* CuAl2PSe2 [F222, No. 22]: PET-OMat-S (machine-learned potential) modulus of rigidity (Hill average) 33.39 GPa, modulus of elasticity (Hill average) 86.35 GPa, polycrystalline Poisson's ratio ν (Hill average) 0.293, longitudinal wave velocity of the polycrystalline aggregate 5.400 km/s, polycrystalline shear wave velocity 2.921 km/s, elastic-constant Debye temperature T_D 348.1 K
* Cr4Fe [C2/m]: MACE-MPA-0 (machine-learned potential) modulus of rigidity (Hill average) 114.5 GPa, modulus of elasticity (Hill average) 289.2 GPa, polycrystalline Poisson's ratio ν (Hill average) 0.263, longitudinal wave velocity of the polycrystalline aggregate 6.911 km/s, polycrystalline shear wave velocity 3.921 km/s, elastic-constant Debye temperature T_D 570.7 K
* BaSrLa2Ni2O8 [Amm2, No. 38]: PET-OMAD-S (machine-learned potential) modulus of rigidity (Hill average) 51.40 GPa, modulus of elasticity (Hill average) 136.5 GPa, highest Γ-point phonon frequency of the simulation cell 561.2 cm-1, polycrystalline Poisson's ratio ν (Hill average) 0.328, longitudinal wave velocity of the polycrystalline aggregate 5.465 km/s, polycrystalline shear wave velocity 2.764 km/s
* Ag4SiSe4 [Cm]: GGA-PBEsol modulus of rigidity (Hill average) 13.92 GPa, modulus of elasticity (Hill average) 38.40 GPa, polycrystalline Poisson's ratio ν (Hill average) 0.379, longitudinal wave velocity of the polycrystalline aggregate 3.285 km/s, polycrystalline shear wave velocity 1.450 km/s
* Ti8Ni2CuAg [I4/mmm, No. 139]: MACE-MPA-0 (machine-learned potential) modulus of rigidity (Hill average) 49.60 GPa, modulus of elasticity (Hill average) 132.4 GPa, highest Γ-point phonon frequency of the simulation cell 295.1 cm-1, ΔE_mix vs. P4/mmm Ti4NiCu and P4/mmm Ti4NiAg 13.30 meV per atom, polycrystalline Poisson's ratio ν (Hill average) 0.335, longitudinal wave velocity of the polycrystalline aggregate 5.779 km/s
* V5Ru6Zn [Cmmm, No. 65]: PET-MAD-S 1.6 (machine-learned potential) modulus of rigidity (Hill average) 86.98 GPa, modulus of elasticity (Hill average) 227.8 GPa, polycrystalline Poisson's ratio ν (Hill average) 0.309, longitudinal wave velocity of the polycrystalline aggregate 5.741 km/s, polycrystalline shear wave velocity 3.015 km/s, elastic-constant Debye temperature T_D 422.7 K
* Pt5Pd4 [Immm, No. 71]: EAM (force field) modulus of rigidity (Hill average) 64.08 GPa, modulus of elasticity (Hill average) 178.0 GPa, polycrystalline Poisson's ratio ν (Hill average) 0.389, longitudinal wave velocity of the polycrystalline aggregate 4.493 km/s, polycrystalline shear wave velocity 1.914 km/s, elastic-constant Debye temperature T_D 262.5 K
* SrBa2NSb [P4/mmm, No. 123]: GGA-PBEsol modulus of rigidity (Hill average) 30.89 GPa, modulus of elasticity (Hill average) 75.00 GPa, C11 85.62 GPa, C12 19.88 GPa, C13 22.56 GPa, C33 92.72 GPa
* YUBi2 [P4/mmm]: PET-OMat-S (machine-learned potential) modulus of rigidity (Hill average) 23.88 GPa, modulus of elasticity (Hill average) 62.56 GPa, ΔE_mix vs. Fm-3m UBi and Fm-3m YBi 14.52 meV per atom, polycrystalline Poisson's ratio ν (Hill average) 0.310
* Sc7AlN8 [R-3m, No. 166]: GGA-PBEsol modulus of rigidity (Hill average) 160.2 GPa, modulus of elasticity (Hill average) 385.6 GPa, C11 435.6 GPa, C12 114.9 GPa, C13 99.21 GPa
* Sn2Si5C [I-4, No. 82]: GFN1-xTB (tight binding) modulus of rigidity (Hill average) 38.97 GPa, modulus of elasticity (Hill average) 103.5 GPa, C11 137.7 GPa, C12 89.51 GPa, C13 80.51 GPa, C33 128.9 GPa
* Mg2Ag4SnGeSe8 [C2, No. 5]: PET-MAD-S 1.6 (machine-learned potential) modulus of rigidity (Hill average) 11.98 GPa, modulus of elasticity (Hill average) 33.07 GPa, highest Γ-point phonon frequency of the simulation cell 292.2 cm-1, polycrystalline Poisson's ratio ν (Hill average) 0.380, longitudinal wave velocity of the polycrystalline aggregate 3.493 km/s, polycrystalline shear wave velocity 1.535 km/s
* Rb3NbS2Te2 [Fmm2, No. 42]: HSE06 hybrid DFT modulus of rigidity (Hill average) 5.46 GPa, modulus of elasticity (Hill average) 14.28 GPa, polycrystalline Poisson's ratio ν (Hill average) 0.307, longitudinal wave velocity of the polycrystalline aggregate 2.369 km/s, polycrystalline shear wave velocity 1.251 km/s, elastic-constant Debye temperature T_D 122.0 K
* HfZrZn2Ga4 [I4/mmm]: PET-OMat-S (machine-learned potential) modulus of rigidity (Hill average) 54.17 GPa, modulus of elasticity (Hill average) 137.5 GPa, highest Γ-point phonon frequency of the simulation cell 245.4 cm-1, ΔE_mix vs. P4/mmm ZrZnGa2 and P4/mmm HfZnGa2 0.479 meV per atom, polycrystalline Poisson's ratio ν (Hill average) 0.269, longitudinal wave velocity of the polycrystalline aggregate 4.523 km/s
* Al4PAs2Sb [I-4, No. 82]: GFN1-xTB (tight binding) modulus of rigidity (Hill average) 27.61 GPa, modulus of elasticity (Hill average) 73.22 GPa, C11 94.53 GPa, C12 58.74 GPa, C13 58.09 GPa, C33 91.77 GPa
* Mg2Cd2S3Se [P4/mmm]: PET-OMat-S (machine-learned potential) modulus of rigidity (Hill average) 38.17 GPa, modulus of elasticity (Hill average) 96.39 GPa, C11 119.5 GPa, C12 40.64 GPa, C13 41.73 GPa, C33 121.7 GPa
* ZnSbTe2Cl [C2/m]: PET-MAD-S 1.6 (machine-learned potential) modulus of rigidity (Hill average) 9.83 GPa, modulus of elasticity (Hill average) 25.94 GPa, highest Γ-point phonon frequency of the simulation cell 213.8 cm-1, polycrystalline Poisson's ratio ν (Hill average) 0.320, longitudinal wave velocity of the polycrystalline aggregate 2.617 km/s, polycrystalline shear wave velocity 1.347 km/s
* Co8Fe4SiGe3 [Pm-3m, No. 221]: PET-OMat-S (machine-learned potential) modulus of rigidity (Hill average) 66.06 GPa, modulus of elasticity (Hill average) 174.9 GPa, C11 210.2 GPa, C12 142.7 GPa, C44 103.3 GPa, highest Γ-point phonon frequency of the simulation cell 299.0 cm-1
* Se3S5 [P1, No. 1]: rev-vdW-DF2 modulus of rigidity (Hill average) 8.91 GPa, modulus of elasticity (Hill average) 22.21 GPa, highest Γ-point phonon frequency of the simulation cell 505.7 cm-1, mixing energy relative to Se and S in the C2/c structure 25.07 meV per atom, polycrystalline Poisson's ratio ν (Hill average) 0.247
* rhombohedral PbZrO3 [R3c, No. 161]: MACE-MPA-0 (machine-learned potential) modulus of rigidity (Hill average) 43.61 GPa, modulus of elasticity (Hill average) 110.4 GPa, C11 177.5 GPa, C12 64.31 GPa, C13 31.52 GPa, C33 119.7 GPa
* Hf2Ni2GaBi [I-42d, No. 122]: PET-OMat-S (machine-learned potential) modulus of rigidity (Hill average) 71.19 GPa, modulus of elasticity (Hill average) 179.1 GPa, C11 232.3 GPa, C12 72.13 GPa, C13 69.04 GPa, C33 225.7 GPa
* MnWIr6 [P-6m2, No. 187]: PET-OMat-S (machine-learned potential) (remark: not the ground state) modulus of rigidity (Hill average) 151.8 GPa, modulus of elasticity (Hill average) 386.3 GPa, highest Γ-point phonon frequency of the simulation cell 204.2 cm-1, ΔE_mix vs. P63/mmc WIr3 and P63/mmc MnIr3 -1.426 meV per atom, polycrystalline Poisson's ratio ν (Hill average) 0.273, longitudinal wave velocity of the polycrystalline aggregate 4.913 km/s
* KInSe [Cmcm, No. 63]: GGA-PBEsol modulus of rigidity (Hill average) 13.33 GPa, modulus of elasticity (Hill average) 34.09 GPa, polycrystalline Poisson's ratio ν (Hill average) 0.279, longitudinal wave velocity of the polycrystalline aggregate 3.221 km/s, polycrystalline shear wave velocity 1.784 km/s, elastic-constant Debye temperature T_D 188.8 K
* Sc2AlIn3N6 [P31m, No. 157]: PET-MAD-S 1.6 (machine-learned potential) modulus of rigidity (Hill average) 58.52 GPa, modulus of elasticity (Hill average) 155.2 GPa, highest Γ-point phonon frequency of the simulation cell 663.7 cm-1, ΔE_mix vs. P3m1 AlInN2 and P3m1 ScInN2 -3.266 meV per atom, polycrystalline Poisson's ratio ν (Hill average) 0.326, longitudinal wave velocity of the polycrystalline aggregate 6.541 km/s
* Y6ScInN8 [P2/m, No. 10]: PET-OMat-S+D3(BJ) (machine-learned potential) modulus of rigidity (Hill average) 113.9 GPa, modulus of elasticity (Hill average) 278.3 GPa, polycrystalline Poisson's ratio ν (Hill average) 0.222
* Ca4SnGeTe6 [C2/m, No. 12]: HSE06 hybrid DFT modulus of rigidity (Hill average) 26.02 GPa, modulus of elasticity (Hill average) 64.64 GPa, polycrystalline Poisson's ratio ν (Hill average) 0.242, longitudinal wave velocity of the polycrystalline aggregate 3.956 km/s, polycrystalline shear wave velocity 2.308 km/s, elastic-constant Debye temperature T_D 240.9 K
* K8Na4P2BiSb [Imm2, No. 44]: MACE-MPA-0 (machine-learned potential) modulus of rigidity (Hill average) 8.72 GPa, modulus of elasticity (Hill average) 21.74 GPa, highest Γ-point phonon frequency of the simulation cell 168.7 cm-1, ΔE_mix vs. P-6m2 K4Na2PSb and P-6m2 K4Na2PBi 0.291 meV per atom, polycrystalline Poisson's ratio ν (Hill average) 0.246, longitudinal wave velocity of the polycrystalline aggregate 3.304 km/s
* BaLu2O4 [Fd-3m, No. 227]: SevenNet-0 (machine-learned potential) modulus of rigidity (Hill average) 30.17 GPa, modulus of elasticity (Hill average) 82.99 GPa, C11 129.9 GPa, C12 101.3 GPa, C44 49.51 GPa, polycrystalline Poisson's ratio ν (Hill average) 0.375
* Zr3Co2Cu [P4/mmm, No. 123]: EAM (force field) modulus of rigidity (Hill average) 43.31 GPa, modulus of elasticity (Hill average) 116.6 GPa, C11 151.8 GPa, C12 113.1 GPa, C13 113.1 GPa, C33 151.1 GPa
* BiAsSe3 [R3m]: rVV10 modulus of rigidity (Hill average) 23.13 GPa, modulus of elasticity (Hill average) 58.40 GPa, C11 87.09 GPa, C12 28.79 GPa, C13 26.15 GPa
* NaCuTiF6 [P312, No. 149]: PET-MAD-S 1.6 (machine-learned potential) modulus of rigidity (Hill average) 23.42 GPa, modulus of elasticity (Hill average) 63.02 GPa, highest Γ-point phonon frequency of the simulation cell 553.3 cm-1, polycrystalline Poisson's ratio ν (Hill average) 0.345, longitudinal wave velocity of the polycrystalline aggregate 5.127 km/s, polycrystalline shear wave velocity 2.491 km/s
* Al2B4SbPAs4 [Cm]: GGA-PBEsol modulus of rigidity (Hill average) 70.85 GPa, modulus of elasticity (Hill average) 173.1 GPa, highest Γ-point phonon frequency of the simulation cell 650.1 cm-1, ΔE_mix vs. Imm2 AlB2PAs2 and Imm2 AlB2SbAs2 21.38 meV per atom, polycrystalline Poisson's ratio ν (Hill average) 0.222, empirically estimated Vickers hardness 10.70 GPa